First-principles data

Q: What does LAK on r2SCAN geometries give for an O atom (bonded to 1 In, 1 Ga and 2 Zn; 2.97 Å from the defect) at interstitial H (charge -1; as H on metal; nearest metals Ga at 1.7 Å, Zn at 1.7 Å, Ga at 3.0 Å, In at 3.3 Å and Ga at 3.4 Å) in amorphous InGaZnO4 (remark: such values missed their lab check; a learned potential made the glass; the structure isn't a minimum in HSE06; usually not the lowest form at this charge)?
A: The NQCC C_Q for ¹⁷O is -2.82 MHz.